Calculations on intermetallic FeRuPt₂ [P4/mmm, no. 123] with optB88-vdW (remark: doubtful: it includes the strain energy of another functional's geometry) yield an energy of mixing from FePt and RuPt in the P4/mmm structure of 34.87 meV/atom.